LDA run on ordered In0.5Ga0.5Te [I4/mcm, No. 140], (101) face, film thickness 5.2 Å finished: electron affinity χ = 4.33 eV
r²SCAN run on Rb2HOBr [P21/m, No. 11], (010) face, film thickness 6.6 Å finished: electron affinity χ = 1.02 eV
HSE run on MnCr2TaO8 [Cmmm, No. 65], (100) face, film thickness 9.5 Å (remark: not the ground state; doubtful) finished: electron affinity χ = 5.83 eV
r²SCAN run on NaAg2Cl3 [I4/mmm, No. 139], (100) face, film thickness 5.8 Å finished: electron affinity χ = 3.51 eV
r²SCAN run on Hg3ZrSe2Br6 [P21/c, No. 14], (001) face, film thickness 13.5 Å finished: electron affinity χ = 4.32 eV
HSE run on HfZr2S3Se3, neutral Zr vacancy (V_Zr) (site 2 of 2) in a sheet, 27-atom supercell (remark: doubtful) finished: electron affinity χ = 4.66 eV
HSE run on WTiO4 [Pmc21, No. 26], (110) face, film thickness 3.6 Å (remark: doubtful: this k-mesh is coarse for a metal) finished: electron affinity χ = 4.04 eV
HSE run on ordered PbS0.25Se0.75 [C2/m, No. 12], (010) face, film thickness 8.6 Å finished: electron affinity χ = 3.21 eV
GGA-PBEsol run on AgAlO2, slab model of the (100) surface, film thickness ~11 Å finished: electron affinity χ = 4.89 eV
HSE run on TiSnPtS6 [Cm, No. 8], 2D form, N = 2 layers (remark: doubtful) finished: electron affinity χ = 4.98 eV
GAM run on Sb6S4Se2Te3, 2D form (remark: doubtful) finished: electron affinity χ = 4.05 eV
HSE run on Bi2Te2Se [P21/m, No. 11], (010) face, film thickness 8.7 Å (remark: doubtful: the cells may differ in a second way, such as a distortion that only some of them made, so their differences needn't come from the stated change) finished: electron affinity χ = 4.62 eV
LDA run on PbSnSSe [R3m, No. 160], (11-20) face, film thickness 6.3 Å (remark: doubtful: the cells may differ in a second way, such as a distortion that only some of them made, so their differences needn't come from the stated change) finished: electron affinity χ = 4.06 eV
HSE run on FeSeS [P213, No. 198], (001) face, film thickness 13.8 Å finished: electron affinity χ = 3.55 eV
BLYP+D3(BJ) run on CaZnSbH [R3m, No. 160], (11-20) face, film thickness 4.3 Å finished: electron affinity χ = 2.18 eV
rev-vdW-DF2 run on Mg2Al2S3Te2 [P-3m1, No. 164], 2D form, N = 2 layers finished: electron affinity χ = 3.18 eV